The added Ir atom (originally bonded to 3 Ir) carrying 2 HCOO on Ir(111) with an adatom (1.59 nm² cell) was studied in r²SCAN+rVV10, where its Bader charge q of the iridium atom equals 0.50 e, its Q_Bader(ligands, total) equals -1.10 e, its Δz(Ir), outward positive equals -0.12 Å, its shortest bond distance from the Ir atom to the surface equals 2.40 Å and its no. of Ir-surface bonds left equals 3.